Calculated properties

Within r2SCAN, Hf4Ni7Ge6 (space group Im-3m, #229) is found to have a unit cell dimension a of 7.839 Å.
GaAlNAs (space group P2221, #17) was studied in PBE, where its K_0 equals 98 GPa.